Calculated properties

As substituting for Si at the coincidence interface of tetragonal MoSi2(110) with Ru(0001), most stable site, one solute atom per 1.24 nm², matched at 7:19 surface cells, rotated by 4.2°, Ru strained by 1.6% and 1.3% | r²SCAN (remark: an idealized interface, with no sites tried inside the Ru) | distance from the As solute to the nearest Ru atom 2.43 Å | distance from the As solute to the nearest Mo atom 2.55 Å | distance from the As solute to the nearest Si atom 2.60 Å | Bader charge of the arsenic solute -0.51 e | arsenic solute atomic volume from Voronoi analysis 14.0 Å3